DFT results

With PBEsol on HSE06 geometries, we obtain for a substitutional In dopant neighboring the Fe interstitial in diamond cubic elemental silicon (charge 0, spin 3/2, about C2v symmetry, nucleus: Si with 4 Si at 2.35 to 2.36 Å, 5.95 Å from the atom with the most spin, mean of 2 alike) (remark: the isotropic part lacks core polarization) an A_iso(²⁹Si) of -4.91 MHz and an anisotropic ²⁹Si hyperfine constant b (A∥ = a + 2b) of -0.92 MHz.